At the r²SCAN ΔSCF level, Ba on Hf's site next to C on O's site in monoclinic HfO2 in P21/c (charge +2, on the O site with 3 Hf at 2.04 to 2.14 Å, atom: Ba with 8 O at 2.36 to 3.18 Å, part of the defect) (remark: such values missed their lab check, which had only other elements) shows a Ba 3d core-level binding energy shift relative to substitutional Ba on the Hf site in charge state -2 of 2.08 eV, an initial-state Ba 3d binding-energy shift with respect to the Ba_Hf defect with charge -2 of 2.15 eV and a final-state contribution to the Ba 3d core-level shift relative to Ba on the Hf site in charge state -2 of -0.07 eV.